BEEF-vdW gives Ca2LaFe3O9 (P-3m1) a DOS near E_F (about ±0.4 eV) of 0.341 states/eV per atom, a spin polarization ratio near the Fermi energy of -49.01 % and a largest single-site spin moment (m_max) of 2.824 μ_B.
hybrid DFT (HSE06) gives neutral O at an interstitial site in BaCuGa3 (I4mm) (supercell size: 25 atoms) a DOS near E_F (about ±0.4 eV) of 0.346 states/eV per atom.
PET-OMat-S (machine-learned potential) gives CdFeGe2O6 (C2/c) an average volume per atom of 13 Å^3/atom.
DFT (r2SCAN) gives a slab cut parallel to the (100) plane of Ba2CdB2O6 (thickness ~8 Å, Ca replacing the outermost Ba atoms) an ionization energy of 5.5 eV.
DFT (r2SCAN) gives a Pt atom occupying an Au lattice site in Ca4AuGa3 (Pmm2) (on 1 of 4 sublattice sites) a substitutional energy of -0.6 eV.
EAM (force field) predicts that W5Mo4 (I4/mmm) has an average volume per atom of 16 Å^3/atom.
DFT (PBEsol) gives a neutral Cr vacancy defect in WCr2BiO8 (Cmmm) (supercell size: 24 atoms) an average outward breathing displacement of the defect's nearest neighbours of 0.299 Å and a displacement d_max of the most displaced host atom of 0.478 Å.
DFT (r2SCAN) gives an Y atom occupying a Ba lattice site in NaBaCoH6 (F-43m) (on 1 of 4 sublattice sites) (remark: doubtful: the moment doesn't fit the electron count, so bands are partly filled on this k-mesh) a net magnetic moment of the simulation cell (spin only) of 0.556 μ_B and a largest single-site spin moment (m_max) of 0.096 μ_B.
optB88-vdW gives LaPdNiGe2(100) (P4/nmm) (6.3 Å thick film) a DOS near E_F (about ±0.2 eV) of 0.761 states/eV per atom.
DFT (PBEsol) predicts that Rh5Pt4 (I4/mmm) has a formation energy from the elements of 0.0 eV atom⁻¹.
HISS predicts that NaIrS2 (P-3m1) has a computed band gap E_g of 2.9 eV.
DFT (r2SCAN) gives a neutral Sc vacancy defect in ScPd2Ag (P4/mmm) (supercell size: 32 atoms) a DOS near E_F (about ±0.4 eV) of 0.161 states/eV per atom.